{"formula": "orthorhombic TiTaSi4", "sg": "No. 22", "case": "(1 1 0) surface plane, 8.3 Å slab", "xc": "GGA-PBEsol", "surface formation energy [J/m2]": 2.71}
{"formula": "Ni2GeSi", "sg": "Pmn21", "case": "(100) surface, 10.1 Å film", "xc": "PET-OMat-S (machine-learned potential)", "surface formation energy [J/m2]": 1.52}
{"formula": "CdPbSSe", "sg": "R3m", "case": "(11-20) surface, 8.1 Å film", "xc": "revPBE", "remark": "doubtful: it includes the strain energy of another functional's geometry", "surface formation energy [J/m2]": 0.07}
{"formula": "tetragonal WAl4", "sg": "No. 87", "case": "(1 1 0) surface plane, 13.9 Å slab", "xc": "PET-OMat-S (machine-learned potential)", "surface formation energy [J/m2]": 1.60}
{"formula": "Co2PdNi", "sg": "R-3m", "case": "(11-20) surface, 3.8 Å film", "xc": "EAM (force field)", "surface formation energy [J/m2]": 2.01}
{"formula": "rutile titanium(IV) oxide", "case": "(1 1 0) surface plane, 6.4 Å slab", "xc": "Buckingham (force field)", "surface formation energy [J/m2]": 1.72, "experiment": "TiO2 (rutile, P42/mnm): mean surface energy = 2.2 J/m² (calorimetry)"}
{"formula": "chalcopyrite AgAlSe2", "sg": "I-42d", "case": "(110) surface, 8.4 Å film", "xc": "PET-OMAD-S (machine-learned potential)", "surface formation energy [J/m2]": 0.38}
{"formula": "rutile-type iridium(IV) oxide", "case": "(0 0 1) surface plane, 7.9 Å slab", "xc": "WC", "remark": "doubtful: it includes the strain energy of another functional's geometry", "surface formation energy [J/m2]": 2.83}